DFT results

| crystal | symmetry | case | theory | ionization potential [eV] |
|---|---|---|---|---|
| Rb₂K₂CdP₂ | R-3m, no. 166 | (11-20) facet, 11.6 Å film | DFT (r2SCAN) | 2.6 |
| CuBiO₂ | C2/m, no. 12 | (010) facet, 7.2 Å film | DFT-PBEsol | 4.5 |
| TlCuSe | P4/nmm, no. 129 | atomically thin sheet, 1 layer | rev-vdW-DF2 | 3.5 |
| Al₂S₃ (aluminium sulfide) | C2/m, no. 12 | (100) facet, 7.4 Å film | DFT (LDA) | 6.2 |
| CsRbCaCl₄ | - | (100)-cut slab, about 8 Å thick, with Cd for the outermost Ca | HSEsol | 6.8 |
| Ba₅SSe₄ | Immm, no. 71 | (100) facet, 9.2 Å film | GAM | 3.9 |
| Ca2CdSb2 | Cmc21 | (010) surface, 8.6 Å film | BEEF-vdW | 3.5 |
| RbSnCl₂I | P-1, no. 2 | (110) facet, 18.4 Å film | DFT (LDA) | 6.3 |
| HfSn2GeO8 | Cmmm | (010) surface, 10.0 Å film | HISS+SOC | 9.1 |
| MgCd₂Hg₂Te₅ | Imm2, no. 44 | (100) facet, 9.2 Å film | MS-B86bl | 5.1 |
| K2CuCoH6 | P-3m1 | (11-20) surface, 5.6 Å film | HLE17 | 4.3 |
| SrCaGe | F-43m | (110) surface, 13.0 Å film | hybrid DFT (HSE06) | 3.3 |
| Te₂As₂Se | R-3m, no. 166 | atomically thin sheet, 1 layer | mTASK | 4.6 |
| Cd₂ZnTe₃ | C2, no. 5 | (100) facet, 13.5 Å film | HISS+SOC | 5.8 |
| Mg₂HgZnTe₄ | P3m1, no. 156 | (11-20) facet, 9.0 Å film | hybrid DFT (HSE06) | 5.9 |
| InGa₅Te₃Se₃ | - | neutral Se antisite on the Te site (site 1 of 3) in a sheet, 36-atom cell | HISS | 6.1 |
| Ag₂ZrCl₆ | R-3, no. 148 | (11-20) facet, 9.9 Å film | DFT (r2SCAN) | 7.2 |
| RuB (ruthenium monoboride) | I4₁md, no. 109 | (110) facet, 4.0 Å film | DFT (r2SCAN) | 5.0 |
| Hf₂ZrS₂Se₄ | C2/m, no. 12 | atomically thin sheet, 1 layer | vdW-DF3-opt2 | 6.0 |
| MgAg2TiSe4 | I-4 | (100) surface, 8.9 Å film | DFT-PBEsol | 6.0 |
| NbOBr₂ (niobium oxide dibromide) | - | substitutional Sb on the Nb site in a sheet, 1 in 8 | HISS+SOC | 6.4 |
| CsRhSe₂ | R3m, no. 160 | (11-20) facet, 7.8 Å film | MS-PBEl | 3.0 |
| Sr₅SSe₄ | I4/mmm, no. 139 | (100) facet, 8.7 Å film | HISS | 4.9 |
| KAuCl₂ | C2/m, no. 12 | (100) facet, 16.3 Å film | hybrid DFT (HSE06) | 7.3 |